- gas-phase reaction BCl2(Me-amd) → BCl(Me-amd) + Cl, Me-amd: N,N'-dimethylacetamidinato: CCSD(T)//PBE0-D3(BJ) (remark: not checked against measurements) bond dissociation enthalpy, ΔH_298 429.6 kJ mol⁻¹
- gas-phase reaction ScCp2(SiH3) → ScCp2 + SiH3: CCSD(T)//PBE0-D3(BJ) (remark: not checked against measurements) bond dissociation enthalpy, ΔH_298 254.2 kJ mol⁻¹